DFT results

Within SevenNet-0 (machine-learned potential), InB3P3Sb [P3m1] (remark: without LO-TO splitting) is found to have a top zone-centre optical mode of 607 cm^-1.